| Crystal | System | Method | Remark | Mean optical dielectric constant |
|---|---|---|---|---|
| cation-codoped polar orthorhombic ZrO2 containing Mg (6.25% of cation sites) and Mo (6.25% of cation sites) | cell and ions relaxed to zero stress, single Zr28Mg2Mo2O64 SQS cell | DFT (r2SCAN) | not checked against measurements | 5.15 |
| 3.12 cat.% Al + 3.12 cat.% Y co-doped tetragonal HfO2 (P42/nmc) with compensating O vacancies on 1.56% of O sites | cell and ions relaxed to zero stress, single Hf30AlYO63 SQS cell | r2SCAN+rVV10 | not checked against measurements; the tetragonal cell is distorted, and is tetragonal only on average | 4.63 |